DFT results

Crystal & Space group & System & Theory & Remark & Bi 4f XPS chemical shift vs. Bi on the Ge site (q = +1) [eV] \\
\hline
diamond-cubic Ge & Fd-3m & As on Ge's site next to Bi on Ge's site, at the measured lattice, charge 0, atom: Bi with 3 Ge at 2.71 Å and 1 As at 3.30 Å, part of the defect & PBEsol ΔSCF on r²SCAN geometries & such values missed their lab check, which had only other elements; one k-point can split like atoms by about 0.3 eV; the frozen core may make Bi's shifts too large & -0.67 \\